Calculated properties

According to a search for surface states (r2SCAN), ZnSb2O6 [P42/mnm] (remark: may differ on a face or cut of like energy) has a computed reach of empty surface states into the gap of 0.05 eV, a computed reach of filled surface states into the gap of 0.67 eV and a computed part of the gap that surface states fill of 0.72 eV.